Calculated properties

formula, case, theory, remark, net Ru growth per cycle (300 °C) [atoms/nm²]
thermal atomic layer deposition of Ru on Ru(10-11) using RuCp2 and O2, "doses: 10 Pa for 2 s then 100 Pa for 10 s, with 5 s purges", a mean-field microkinetic model on r2SCAN+rVV10//rev-vdW-DF2 (worse than guessing on published processes), "this model missed its lab check; the model has no sink for the precursor's carbon, so any that stays limits growth; saturation is unsure, as dense layers rebuild the surface; no growth of Ru, with solid RuO2 favoured; that may be false, as this functional puts deposition too far uphill; a gap in growth may be false, as a full layer can jam in the model", 0.00